Calculated properties

1. L12 MnPt₃, (110) plane strained biaxially by -1.6%: PBEsol+SOC electronic DOS in a window of about ±0.2 eV centered on the Fermi energy 0.853 states/eV per atom, largest local magnetic moment (spin contribution) 3.665 μ_B, magnitude of the largest atomic orbital magnetic moment 0.021 μ_B; vs expt.: unstrained MnPt3 (Cu3Au type, Pm-3m): ordered moment = 3.6 μB (for Mn, 77 K, neutron diffraction and magnetization)
2. Y₂ZnPt₃ in R-3m: PBEsol+SOC electronic DOS in a window of about ±0.2 eV centered on the Fermi energy 0.473 states/eV per atom
3. MoW₃ in P2/m, in the TiW₃ lattice: PBEsol+SOC electronic DOS in a window of about ±0.2 eV centered on the Fermi energy 0.464 states/eV per atom, average vF 7.260 10⁵ m/s
4. Co₃Al₂Ge₂ in Immm, (100) plane strained biaxially by +0.5%: AM05 electronic DOS in a window of about ±0.2 eV centered on the Fermi energy 0.474 states/eV per atom
5. TaW2Mo2C5 in P3m1: SCAN electronic DOS in a window of about ±0.2 eV centered on the Fermi energy 0.264 states/eV per atom
6. Pd₆Ge₂Si in P-62m, in the Ni₆Ge₂Si lattice: DFT-r2SCAN electronic DOS in a window of about ±0.2 eV centered on the Fermi energy 0.179 states/eV per atom
7. SbTe₅ in P2/m, (001) plane strained biaxially by +3%: DFT-HSE06 (remark: doubtful: the k-mesh, or the interpolation on it, may be too coarse) electronic DOS in a window of about ±0.2 eV centered on the Fermi energy 0.347 states/eV per atom
8. CoCuAl₂ in P4/mmm: DFT-HSE06 electronic DOS in a window of about ±0.2 eV centered on the Fermi energy 0.299 states/eV per atom, average vF 7.616 10⁵ m/s